Computed values

We ran r2SCAN meta-GGA on ZrMo2SiC4 [P3m1, No. 156] (+1% equibiaxial strain in (11-20), other strain components zero) and found that its mean distance to the nearest neighbour is 1.996 Å, its shortest distance from Zr to its first shell of neighbours is 2.149 Å and its longest distance from Zr to its first shell of neighbours is 2.385 Å.

We ran r2SCAN meta-GGA on YV2Ru3 [P4/mmm, No. 123] and found that its density is 8.827 g/cm³, its mean distance to the nearest neighbour is 2.616 Å, its lattice constant a is 3.020 Å, its lattice constant c is 10.19 Å and its mean distance from the V site to its 8 nearest neighbours is 2.577 Å.